Simulation summary

With rev-vdW-DF2, we obtain for CH3C(O)2CHC(CH)O adsorbed on Mo(110) a shortest C–Mo bond length between adsorbate and surface of 2.19 Å, a shortest O–Mo bond length between adsorbate and surface of 2.09 Å, a longest C–C bond in the adsorbed species of 1.52 Å and a largest C-O bond length inside the adsorbate of 1.46 Å.